gaseous MoH(CO)5⁻, singlet, anion of: pentacarbonylhydridomolybdenum by ωB97X-D3(BJ) → zero-point energy correction 1.267 eV
gaseous SiMe2(SH)⁻, singlet, anion of: dimethyl(sulfanyl)silicon by ωB97X-D3(BJ) → zero-point energy correction 2.230 eV
gaseous BCl3(OH2), name: aquatrichloroboron by ωB97X-D3(BJ) → zero-point energy correction 0.924 eV, smallest harmonic wavenumber 71 cm-1, highest normal-mode frequency (harmonic) 3832 cm-1
gaseous RhCp(PH3), name: (cyclopentadienyl)(phosphine)rhodium by ωB97X-D3(BJ) (remark: a ground state's spin is unsure) → zero-point energy correction 3.042 eV
gaseous Mg(NEt2)(OH), name: (diethylamido)(hydroxo)magnesium by ωB97X-D3(BJ) → zero-point energy correction 4.093 eV
gaseous SiN⁻, singlet, anion of: silicon mononitride by ωB97X-D3(BJ) → zero-point energy correction 0.077 eV, ω$_{e}$ 1243 cm-1
gaseous RuO2(OH)2⁺, doublet, cation of: dihydroxodioxoruthenium by ωB97X-D3(BJ) → zero-point energy correction 0.927 eV, smallest harmonic wavenumber 52 cm-1, highest normal-mode frequency (harmonic) 3714 cm-1
gaseous SiPhF3, name: trifluoro(phenyl)silane by ωB97X-D3(BJ) → zero-point energy correction 2.771 eV
gaseous SBr2⁻, doublet, anion of: sulfur dibromide by ωB97X-D3(BJ) → zero-point energy correction 0.028 eV
gaseous TaCl3Br⁺, singlet, cation of: bromotrichlorotantalum by ωB97X-D3(BJ) → zero-point energy correction 0.145 eV, smallest harmonic wavenumber 102 cm-1, highest normal-mode frequency (harmonic) 480 cm-1
gaseous MnCl3⁺, sextet, rearranged, cation of: manganese trichloride by ωB97X-D3(BJ) → zero-point energy correction 0.088 eV
gaseous SiMe2(NiPr2)⁺, singlet, cation of: (diisopropylamido)dimethylsilicon by ωB97X-D3(BJ) → zero-point energy correction 7.425 eV
gaseous GeH2(GeH3)⁻, singlet, anion of: (germyl)dihydridogermanium by ωB97X-D3(BJ) → zero-point energy correction 0.970 eV, smallest harmonic wavenumber 145 cm-1, highest normal-mode frequency (harmonic) 2018 cm-1
gaseous GeMe2(NH2)2⁺, doublet, cation of: diaminodimethylgermane by ωB97X-D3(BJ) → zero-point energy correction 3.407 eV
gaseous Pd(O2CH)2, name: bis(formato)palladium by ωB97X-D3(BJ) → zero-point energy correction 1.332 eV
gaseous SnHMe3, name: hydridotrimethyltin by ωB97X-D3(BJ) → zero-point energy correction 3.142 eV
gaseous C2HF3⁺, doublet, cation of: trifluoroethylene by ωB97X-D3(BJ) → zero-point energy correction 0.820 eV, smallest harmonic wavenumber 234 cm-1, highest normal-mode frequency (harmonic) 3214 cm-1
gaseous AsBr2⁻, singlet, anion of: arsenic dibromide by ωB97X-D3(BJ) (remark: a ground state's spin is unsure) → zero-point energy correction 0.038 eV
gaseous RuF3(OH)⁺, doublet, cation of: trifluoro(hydroxo)ruthenium by ωB97X-D3(BJ) → zero-point energy correction 0.591 eV, smallest harmonic wavenumber 160 cm-1, highest normal-mode frequency (harmonic) 3577 cm-1
gaseous ZrS, name: zirconium monosulfide by ωB97X-D3(BJ) (remark: a ground state's spin is unsure) → zero-point energy correction 0.036 eV, ω$_{e}$ 578 cm-1
gaseous FeCl2(CO)2⁺, sextet, cation of: dicarbonyldichloroiron by ωB97X-D3(BJ) (remark: a ground state's spin is unsure) → zero-point energy correction 0.474 eV, smallest harmonic wavenumber 40 cm-1, highest normal-mode frequency (harmonic) 2363 cm-1
gaseous Rh(O2CH)3, name: tris(formato)rhodium by ωB97X-D3(BJ) → zero-point energy correction 2.041 eV
gaseous TeMeBr⁻, doublet, anion of: bromo(methyl)tellurium by ωB97X-D3(BJ) → zero-point energy correction 1.002 eV, smallest harmonic wavenumber 81 cm-1, highest normal-mode frequency (harmonic) 3187 cm-1
gaseous HNiPr2, name: diisopropylamine by ωB97X-D3(BJ) → zero-point energy correction 5.629 eV